Formula  System  Theory  Remark  Bromine–hydrogen separation in the transition state for the bond that breaks [Å]  TS imag. freq. (lower limit) [1/cm]
fluorinated β-Ga2O3(010), with 2.9 terminal F and 8.7 bridging F per nm²  etch step HBr(g) → Br (on 1 Ga) + H (on 1 O) (HBr splitting its H-Br bond, starting over Ga and O), lateral cell size: 1.37 nm²  r2SCAN+rVV10  the surface is metastable, as it has a lower form  1.56  430